{"formula": "Th2Pd2In", "sg": "P4/mbm", "xc": "DFT (r2SCAN)", "net magnetic moment μ [μ_B/atom]": 0.0}